Calculated properties

Compound & Symmetry & System & Functional & Isotropic HFCC for ¹³C [MHz] & b(¹³C) (where A∥ = a + 2b) [MHz] & Local spin population from Voronoi analysis [electrons] \\
\hline
cubic C & No. 227 & substitutional boron neighboring substitutional sulfur, charge 0, spin 1/2, about Cs symmetry, nucleus: C with 3 C at 1.52 to 1.54 Å and 1 B at 1.55 Å, 2.53 Å from the atom with the most spin & PBEsol on HSE06 geometries & 18.3 & 1.29 & 0.023 \\
4H-SiC & - & gallium-for-silicon substitution neighboring a silicon-on-carbon antisite defect, 4H polytype, charge 0, spin 1/2, on the hexagonal site of Si and the quasi-cubic site of C, about Cs symmetry, nucleus: C with 4 Si at 1.87 to 1.90 Å, 3.11 Å from the atom with the most spin, mean of 2 alike & DD-PBE0 on HSE06 geometries & 9.05 & 5.23 & 0.047 \\